DFT results

Calculations on VO<sub>2</sub> (No. 15) with r2SCAN+U yield a magnetisation of 0.34 T.
With r2SCAN+rVV10, we obtain for C14H16CuF6N8O6S2 (P-1) a magnetisation of 0.021 T.
Calculations on PuLi<sub>2</sub>F<sub>8</sub> (No. 12) with r2SCAN meta-GGA yield a magnetisation of 0.17 T.
Calculations on NpCrAgO<sub>6</sub> (No. 163) with r2SCAN meta-GGA yield a magnetisation of 0.21 T and a spin polarisation at Fermi level of 100 %.